First-principles data

Compound & Symmetry & Case & Method & Remark & Result \\
\hline
NiTi & R$\bar{3}$m & - & r2SCAN & doubtful: it relaxed to a cell whose proportions differ from the given one's by over 8% & density of electronic states g(E) within roughly 0.2 eV on either side of the Fermi level 0.809 states/eV per atom; ⟨v$_{F}$⟩ 2.160 10⁵ m/s; total energy with respect to the CsCl structure type 262.8 meV/atom \\
Ti2S & P-3m1 & - & PBE & - & density of electronic states g(E) within roughly 0.2 eV on either side of the Fermi level 0.535 states/eV per atom; ⟨v$_{F}$⟩ 2.213 10⁵ m/s \\
ScZnTlC$_{2}$ & P$\bar{4}$m2 & at 5 GPa & LAK & doubtful & density of electronic states g(E) within roughly 0.2 eV on either side of the Fermi level 0.099 states/eV per atom \\
Cd1 H4 Pb1 & P4/mmm, #123 & at p = 8 GPa & LDA & - & density of electronic states g(E) within roughly 0.2 eV on either side of the Fermi level 0.156 states/eV per atom \\
Li & Fm$\bar{3}$m & - & MS2 & - & density of electronic states g(E) within roughly 0.2 eV on either side of the Fermi level 0.477 states/eV per atom; ⟨v$_{F}$⟩ 8.197 10⁵ m/s \\
Nb$_{2}$C & P$\bar{3}$m1 & (0001) plane strained biaxially by +2.4%, remaining dimensions unchanged & r2SCAN & - & density of electronic states g(E) within roughly 0.2 eV on either side of the Fermi level 0.360 states/eV per atom \\
Ge$_{2}$SbGaTe$_{5}$ & P3m1 & - & LDA & - & density of electronic states g(E) within roughly 0.2 eV on either side of the Fermi level 0.297 states/eV per atom \\
Li$_{2}$NbOsS$_{6}$ & R3 & - & SCAN & - & density of electronic states g(E) within roughly 0.2 eV on either side of the Fermi level 0.613 states/eV per atom \\